Calculated properties

Formula & Symmetry & System & Method & Result \\
\hline
Cu2 S3 Se1 Si1 Zn1 & P1 & - & r2SCAN+rVV10 & G-modulus 37 GPa; Young's modulus 96 GPa \\
cubic BaMoO3 & - & - & r2SCAN, for the best-conducting or the mean polarisation & lowest plasmon energy ħω_p (highest-conductivity or averaged polarization) 2.33 eV \\
β1-NiZn & - & (100) surface, no spin & r²SCAN & work function 4.0 eV \\
calcium aluminum titanium oxide (Ca2AlTiO5) & Ima2 & - & r²SCAN & formation enthalpy -3.3 eV per atom \\
Y-Pd-Al compound Y2Pd7Al12 & P-6 & - & r²SCAN & net spin moment 0.0 Bohr magnetons per atom \\
Mg-Zr-In compound Mg2ZrIn3 & Cmmm & - & anisotropic Eliashberg theory in r2SCAN & Tc (anisotropic Eliashberg, r2SCAN, any SOC correction included) 0.0 K \\
As1 Lu1 O1 Zn1 & P4/nmm & - & Boltzmann equation in r2SCAN & off-diagonal share of the lattice thermal conductivity at room temperature from r2SCAN Boltzmann transport 3.06 %; max/min LTC anisotropy at room temperature (DFT-r2SCAN + BTE) 2.74; minimum principal component of κph(300 K) from the BTE at the r²SCAN level 2.23 W m⁻¹ K⁻¹; mean phonon Γ/ω at room temperature (r2SCAN BTE) 2.84 %; κl,avg at room temperature (r²SCAN) 4.8 W m⁻¹ K⁻¹ \\
chalcopyrite-type CuPN2 & - & - & a model fitted to full electron-phonon transport (PBEsol, on bands fitted to HSE06's, with spin-orbit coupling) & maximum p-type power factor (direction-averaged, from a model fitted to full matrix elements) 19 μW/(cm K²) \\